Compound & Symmetry & System & Functional & Remark & Result \\
\hline
Ga₃AlBSb₅ & #160 & +3% biaxial strain in the (0001) plane, other dimensions held & PET-OMat-S (machine-learned potential) & - & strain energy per atom 17.47 meV/atom; half-trace of the in-plane stress tensor (compression negative) 3.175 GPa \\
Sc₂FeGa₄Sn₂ & #139 & +1.5% biaxial strain in the (001) plane, other dimensions held & r2SCAN & - & strain energy per atom 5.048 meV/atom; half-trace of the in-plane stress tensor (compression negative) 2.745 GPa \\
Mn₄N & #221 & +0.8% uniaxial strain along [111] & r2SCAN & doubtful & strain energy per atom 0.406 meV/atom; axial stress under uniaxial loading (tensile positive) 1.321 GPa \\
Si & Pm-3m & +1.5% biaxial strain in the (001) plane & optB88-vdW & doubtful: the k-mesh, or the interpolation on it, may be too coarse & strain energy per atom 5.406 meV/atom; half-trace of the in-plane stress tensor (compression negative) 2.973 GPa \\